First-principles data

Compound & Space group & Functional & Result \\
\hline
Rb2MgSiS4 & Fddd & r²SCAN+rVV10 & modulus of the sulfur nuclear quadrupole coupling e²Qq/h 17.6 MHz; highest S NQR frequency 8.86 MHz \\
Cl1 I4 In5 & #79 & r²SCAN+rVV10 & modulus of the chlorine nuclear quadrupole coupling e²Qq/h 8.73 MHz; highest Cl NQR frequency 4.37 MHz \\